First-principles data

Crystal & System & Theory & Remark & Diffusion barrier for 10 Å of travel starting at the global-minimum site [eV] \\
\hline
Co_i in amorphous Ta2O5 & in charge state +2, mean value across supercells & DFT-r2SCAN & not checked against measurements; a learned potential made the glass & 1.42 \\
Mo_i in amorphous La2Si2O7 & in charge state 0, mean value across supercells & PBEsol on r2SCAN geometries & not checked against measurements; a learned potential made the glass & 2.34 \\
W_i in amorphous Si2N2O & in charge state 0, mean value across supercells & DD-PBE0 on r2SCAN geometries & not checked against measurements; a learned potential made the glass; charge or spin leaves the guest in some cells; an electronic state is unsure; a lower path may be missing; the guest binds to a flaw of the glass in some cells & 4.44 \\
W_i in amorphous Si4O5N2 & in charge state +1, mean value across supercells & DD-PBE0 on r2SCAN geometries & not checked against measurements; a learned potential made the glass & 3.67 \\
surplus Mo atom in BPSG with three B and two P atoms per 14 Si atoms & in charge state +1, mean value across supercells & PBEsol on r2SCAN geometries & not checked against measurements; the glass is a bond-switching model & 2.22 \\
Ir_i in amorphous Zr2Al2O7 & in charge state 0, mean value across supercells & PBEsol on r2SCAN geometries & not checked against measurements; a learned potential made the glass & 2.14 \\
Co_i in amorphous TeO2 & in charge state 0, mean value across supercells & r2SCAN+rVV10 on r2SCAN geometries & not checked against measurements; a learned potential made the glass & 2.17 \\
one excess Rh atom in amorphous Si-rich silicon nitride (SiN) hydrogenated to 13 at.% H & in charge state +1, mean value across supercells & r2SCAN+rVV10 on r2SCAN geometries & not checked against measurements; the glass is a bond-switching model; an electronic state is unsure; a lower path may be missing; the glass settles at the lowest site, which raises the barrier & 3.24 \\
Ir_i in amorphous Y2O3 & in charge state 0, mean value across supercells & DFT-r2SCAN & not checked against measurements; a learned potential made the glass & 3.07 \\
Al_i in amorphous La2Hf2O7 & in charge state +3, mean value across supercells & PBEsol on r2SCAN geometries & not checked against measurements; a learned potential made the glass; a lower path may be missing & 2.72 \\
Ag_i in amorphous HfO2 & in charge state 0, mean value across supercells & DFT-r2SCAN & not checked against measurements; a learned potential made the glass; a lower path may be missing; charge or spin leaves the guest in some cells; may be too low, as a lower state was found & 2.80 \\
Ga_i in amorphous TiO2 & in charge state +3, mean value across supercells & r2SCAN+rVV10 on r2SCAN geometries & not checked against measurements; a learned potential made the glass; a lower path may be missing & 2.12 \\